## bond-breaking step HCOOH* → CHOH* + O* on oxygen-precovered ruthenium (101̄5), 8.9 O nm⁻², 1.35 nm² of surface per periodic cell
harmonic transition-state theory on RPBE//rev-vdW-DF2 results
remark: the barrier may be too high, as the path starts above the reactants' lowest state; the layer rearranges into a higher form than its reference, and a lower one may exist; the search may have missed a lower arrangement of the layer
log10 k_fwd (s⁻¹) at 200 °C: -4.8
log10 k_fwd (s⁻¹) at 300 °C: -1.8
log10 k_fwd (s⁻¹) at 400 °C: 0.3
log10 of the reactive sticking coefficient at 300 °C, neglecting site blocking by the layer: -17.0

## reaction Al(hfac)(CH3)* → Al(hfac)* + CH3* on Rh(100), hfac: hexafluoroacetylacetonate
harmonic transition-state theory on optB88-vdW//rev-vdW-DF2 results
remark: the same calculation in rev-vdW-DF2 missed its lab check on barriers
log10 k_fwd (s⁻¹) at 200 °C: 4.0
log10 k_fwd (s⁻¹) at 300 °C: 5.3
log10 k_fwd (s⁻¹) at 400 °C: 6.3
log10 of the site-normalized backward rate constant in s⁻¹ at unit coverages, 300 °C: 10.7

## the reaction MoHCp(CO)3* → MoH(CO)3* + (Cp)* on Mo(110) precovered with 1.7 (Cp) per nm², 1.75 nm² cell
harmonic transition-state theory on optB88-vdW//rev-vdW-DF2 results
remark: the same calculation in rev-vdW-DF2 missed its lab check on clean surfaces' barriers; an adsorbed state may be short-lived; it may split as it lands; only an estimate, as no saddle converged; may be too fast, as any rise to the separated fragments isn't counted
log10 k_fwd (s⁻¹) at 200 °C: -16.8
log10 k_fwd (s⁻¹) at 300 °C: -11.7
log10 k_fwd (s⁻¹) at 400 °C: -8.1

## reaction Ir(MeCp)(cod)* → Ir(cod)* + (MeCp)* on Ir(211) precovered with 7.7 CO per nm², 1.82 nm² cell, cod: 1,5-cyclooctadiene
harmonic transition-state theory on rev-vdW-DF2 results
remark: this method missed its lab check on clean surfaces' barriers; no saddle, and the path may rise further; may be too fast, as any rise to the separated fragments isn't counted
log10 k_fwd (s⁻¹) at 200 °C: 0.6
log10 k_fwd (s⁻¹) at 300 °C: 2.4
log10 k_fwd (s⁻¹) at 400 °C: 3.7
log10 of the reactive sticking coefficient at 300 °C, neglecting site blocking by the layer: -4.8

## Ru(CO)₅(ads) → Ru(CO)₄(ads) + CO(ads) on the Al-terminated (100) surface of RuAl at a CH₃ precoverage of 6.2 nm⁻², 1.61 nm² of surface per periodic cell
harmonic transition-state theory on rev-vdW-DF2 results
remark: this method missed its lab check on clean surfaces' barriers; may be too fast, as any rise to the separated fragments isn't counted
log10 k_fwd (s⁻¹) at 200 °C: 1.9
log10 k_fwd (s⁻¹) at 300 °C: 3.8
log10 k_fwd (s⁻¹) at 400 °C: 5.1
log10 of the reactive sticking coefficient at 300 °C, neglecting site blocking by the layer: -10.1

## cyclo[CH₂CH₂CH₂CH₂CH₂CH]* → cyclo[CH₂CH₂CH₂CH₂CHCH]* + H* on the Si/Ti-terminated C54-TiSi₂(131) surface (axes a < b < c)
harmonic transition-state theory on RPBE//rev-vdW-DF2 results
log10 k_fwd (s⁻¹) at 200 °C: 5.5
log10 k_fwd (s⁻¹) at 300 °C: 7.0
log10 k_fwd (s⁻¹) at 400 °C: 8.0
log10 of the site-normalized backward rate constant in s⁻¹ at unit coverages, 300 °C: 10.9

## the reaction Mo(CO)6* → Mo(CO)5* + CO* on Si-terminated tetragonal MoSi2(112) precovered with 19.4 Mo per nm², 1.65 nm² cell
harmonic transition-state theory on rev-vdW-DF2 results
remark: this method missed its lab check on clean surfaces' barriers; an adsorbed state may be short-lived; only an estimate, as no saddle converged; may be too fast, as any rise to the separated fragments isn't counted
log10 k_fwd (s⁻¹) at 200 °C: 13.0
log10 k_fwd (s⁻¹) at 300 °C: 12.9
log10 k_fwd (s⁻¹) at 400 °C: 12.8

## reaction Hf(NH3)(Cp)* → Hf(NH2)(Cp)* + H* on Hf/N-terminated HfN(100)
harmonic transition-state theory on rev-vdW-DF2 results
remark: this method missed its lab check on barriers; the barrier may be too low, as DFT didn't follow the whole path
log10 k_fwd (s⁻¹) at 200 °C: 10.7
log10 k_fwd (s⁻¹) at 300 °C: 10.9
log10 k_fwd (s⁻¹) at 400 °C: 11.1
log10 of the site-normalized backward rate constant in s⁻¹ at unit coverages, 300 °C: -6.1